{"formula": "fcc Pt (100)/α-Zn2SiO4 (21-31) junction", "xc": "r2SCAN+rVV10", "remark": "this method failed a lab check: work of separation", "work of separation [J/m²]": 1.56}
{"formula": "tetragonal La2O2Te (103)/cuprite Cu2O (110) junction", "xc": "r2SCAN+rVV10", "shortest distance across [Å]": 1.82, "interface dipole [eV]": -0.589}
{"formula": "Fm-3m HfN(100) on I41/amd HfSiO4(101), fit 2", "xc": "r2SCAN+rVV10", "remark": "this method failed a lab check: work of separation", "work of separation [J/m²]": 1.77}
{"formula": "orthorhombic Bi2GeO5 (100)/hexagonal ZnO (11-20) heterojunction", "xc": "r2SCAN+rVV10 with HSE06 band edges", "valence offset (film less substrate) [eV]": -0.552, "conduction offset (film less substrate) [eV]": 0.458}